First-principles data

We ran SevenNet-l3i5 (machine-learned potential) on ordered ZrTe0.25Se0.75 (I4mm, no. 107) and found that its shear sound speed (polycrystalline) is 1.825 km/s and its θ_D from the mean sound velocity is 208.3 K.
When MgPdCuSi (F-43m, no. 216) is calculated with SCAN, the volume is 13.6 Å^3/atom.
We ran PBEsol+DMFT on L12 TaRh3 (Pm-3m, no. 221) and found that its maximum long-time d-shell magnetic moment in the paramagnetic phase is 0.062 μB, its largest instantaneous d-electron local moment is 1.263 μB and its quasiparticle mass renormalisation is 1.131.
We ran HSE06 hybrid DFT on NaKSeO4 (I-4, no. 82) and found that its calculated electronic band gap is 5.85 eV.